Calculated properties

crystal  symmetry  system  method  remark  kL (T = 200 K) [W/(m·K)]  kL (T = 400 K) [W/(m·K)]  kL (T = 600 K) [W/(m·K)]
4H-SiC  P63mc  Br on C's site, 4H polytype, hexagonal (h) C site, charge +3, no free-carrier scattering, 1e20 defects/cm³, averaged over directions  HSE06 (partly with r2SCAN force constants) + T-matrix and Boltzmann transport  the same calculation in r2SCAN missed its lab check on dopants that give free carriers; the defect's scattering is probably a little low; from a small supercell, whose images affect the defect strongly  277  129  89.6
α-Al2O3  R-3c  La on Al's site, neutral, La relaxed off the site, 1e20 defects/cm³, averaged over directions  HSE06 (partly with r2SCAN force constants) + T-matrix and Boltzmann transport  the same calculation in r2SCAN missed its lab check; may not be converged in the phonon mesh  38.8  19.1  13.4
indium gallium zinc oxide (ZnInGaO4)  R3m  substitutional antimony on the zinc site (Sb_Zn), ordered structure, charge state +3, phonon-carrier scattering neglected, defect concentration 1×10²⁰ cm⁻³, directionally averaged  PBEsol (partly with r2SCAN force constants) + T-matrix and Boltzmann transport  the same calculation in r2SCAN missed its lab check on dopants that give free carriers; the defect's scattering is probably a little low; the real, disordered material conducts heat much less well  26.9  12.9  8.59
magnesia (MgO)  -  substitutional zinc on the magnesium site (Zn_Mg), uncharged defects, concentration 1×10^20 cm^-3  r2SCAN + T-matrix and Boltzmann transport  this method missed its lab check  68.6  34.0  21.9
gallium(III) arsenide (GaAs)  -  substitutional tin on the arsenic site (Sn_As), net charge -1 per defect, number density 1 x 10^20/cm^3, scattering by free charge carriers excluded  HSE06 (partly with r2SCAN force constants) + T-matrix and Boltzmann transport  the same calculation in r2SCAN missed its lab check on dopants that give free carriers; the defect's scattering is probably a little low  49.1  25.6  17.2
zinc-blende AlAs  F-43m  C on Al's site, charge -1, no free-carrier scattering, 1e20 defects/cm³  r2SCAN + T-matrix and Boltzmann transport  this method missed its lab check on dopants that give free carriers; the defect's scattering is probably a little low  54.5  33.0  23.8
indium(III) arsenide (InAs)  -  substitutional iron on the indium site (Fe_In), charge state 0, 5 unpaired spins, defect concentration 1e20 cm⁻³  r2SCAN + T-matrix and Boltzmann transport  this method missed its lab check; leaves out scattering by the defect's spin or reorientation; the host's gap nearly or wholly closes in this functional  28.0  13.9  8.82
zinc-blende BP  F-43m  interstitial Cu, charge +1, no free-carrier scattering, 1e20 defects/cm³  HSE06 (partly with r2SCAN force constants) + T-matrix and Boltzmann transport  the same calculation in r2SCAN missed its lab check on dopants that give free carriers  293  153  109
wurtzite AlN  P63mc  Br on N's site, charge +2, no free-carrier scattering, 1e20 defects/cm³, averaged over directions  HSE06 (partly with r2SCAN force constants) + T-matrix and Boltzmann transport  the same calculation in r2SCAN missed its lab check on dopants that give free carriers; the defect's scattering is probably a little low  178  99.2  72.3
bixbyite indium sesquioxide  Ia-3  substitutional phosphorus on the oxygen site (P_O), 1E20 defects/cm3 of charge +1, P relaxes away from the ideal site, phonon scattering by carriers not included  HSE06 (partly with r2SCAN force constants) + T-matrix and Boltzmann transport  the same calculation in r2SCAN missed its lab check on dopants that give free carriers; the defect's scattering is probably a little low  15.5  7.83  5.55
m-zirconium oxide  -  substitutional indium on the zirconium site (In_Zr), -1 charge state, 1 × 10²⁰ defects per cm³, excluding scattering by free carriers, isotropic average  r2SCAN + T-matrix and Boltzmann transport  this method missed its lab check on dopants that give free carriers; the defect's scattering is probably a little low; the host's anharmonic force constants fit less well than usual  15.7  7.63  5.30
carbon (C)  Fd-3m  molybdenum at an interstitial site (Mo_i), uncharged defects, concentration 1×10^20 cm^-3  r2SCAN + T-matrix and Boltzmann transport  this method missed its lab check  636  361  327
beta-Si3N4  P63/m  Se on N's site, 2c (on the threefold axis) N site, charge +1, no free-carrier scattering, 1e20 defects/cm³, averaged over directions  HSE06 (partly with r2SCAN force constants) + T-matrix and Boltzmann transport  the same calculation in r2SCAN missed its lab check on dopants that give free carriers; the defect's scattering is probably a little low; this method makes the pure crystal's conductivity far too high  118  68.5  49.1
germanium (Ge)  -  substitutional zinc (Zn_Ge), net charge -2 per defect, number density 1 x 10^20/cm^3, scattering by free charge carriers excluded  HSE06 (partly with r2SCAN force constants) + T-matrix and Boltzmann transport  the same calculation in r2SCAN missed its lab check on dopants that give free carriers  71.9  38.0  25.8
cubic InP  F-43m, #216  indium-site erbium, uncharged defects, concentration 1×10^20 cm^-3  HSE06 (partly with r2SCAN force constants) + T-matrix and Boltzmann transport  the same calculation in r2SCAN missed its lab check  39.4  22.0  15.2
silicon (Si)  -  substitutional fluorine (F_Si), charge 0, spin moment 1 μB, F off-site after relaxation, vacancy–interstitial-like geometry, n_def = 1×10^20 cm^-3  PBEsol (partly with r2SCAN force constants) + T-matrix and Boltzmann transport  the same calculation in r2SCAN missed its lab check; leaves out scattering by the defect's spin or reorientation; rough, as its spin state depends on the k-points; rough, as an atom is too loosely held to be harmonic  48.4  30.3  22.8
zinc-blende GeSi  F-43m  interstitial Fe, ordered model, neutral, 2 unpaired electrons, 1e20 defects/cm³  PBEsol (partly with r2SCAN force constants) + T-matrix and Boltzmann transport  the same calculation in r2SCAN missed its lab check; leaves out scattering by the defect's spin or reorientation; from a small supercell, whose images affect the defect strongly; the real, disordered material conducts heat much less well  92.4  50.4  35.2
cubic boron arsenide  F-43m  hydrogen at an interstitial site (H_i), neutral charge state, 1 unpaired electron, defect concentration 1 × 10²⁰ cm⁻³  r2SCAN + T-matrix and Boltzmann transport  this method missed its lab check; leaves out scattering by the defect's spin or reorientation; rough, as an atom is too loosely held to be harmonic  256  165  129
α-Ga2O3  R-3c  Hf on Ga's site, charge +1, no free-carrier scattering, 1e20 defects/cm³, averaged over directions  HSE06 (partly with r2SCAN force constants) + T-matrix and Boltzmann transport  the same calculation in r2SCAN missed its lab check on dopants that give free carriers; the defect's scattering is probably a little low  19.7  9.48  6.45
BN  F-43m  Mg on B's site, charge -1, no free-carrier scattering, 1e20 defects/cm³  HSE06 (partly with r2SCAN force constants) + T-matrix and Boltzmann transport  the same calculation in r2SCAN missed its lab check on dopants that give free carriers; the defect's scattering is probably a little low  780  340  278
zinc(II) oxide (ZnO)  -  substitutional yttrium on the zinc site (Y_Zn), +1 charge state, 1 × 10²⁰ defects per cm³, excluding scattering by free carriers, isotropic average  r2SCAN + T-matrix and Boltzmann transport  this method missed its lab check on dopants that give free carriers; the defect's scattering is probably a little low  44.0  23.4  15.5
gallium(III) nitride (GaN)  -  substitutional beryllium on the gallium site (Be_Ga), -1 charge state, 1 × 10²⁰ defects per cm³, excluding scattering by free carriers, isotropic average  r2SCAN + T-matrix and Boltzmann transport  this method missed its lab check on dopants that give free carriers; the defect's scattering is probably a little low  250  118  79.7
argutite (germanium oxide)  -  substitutional antimony on the germanium site (Sb_Ge), +1 charge state, 1 × 10²⁰ defects per cm³, excluding scattering by free carriers, isotropic average  r2SCAN + T-matrix and Boltzmann transport  this method missed its lab check on dopants that give free carriers; the defect's scattering is probably a little low  81.5  34.5  22.0
cubic aluminium phosphide  -  substitutional oxygen on the phosphorus site (O_P), 1E20 defects/cm3 of charge -1, O relaxes away from the ideal site, phonon scattering by carriers not included  r2SCAN + T-matrix and Boltzmann transport  this method missed its lab check on dopants that give free carriers; the defect's scattering is probably a little low  70.0  39.4  28.4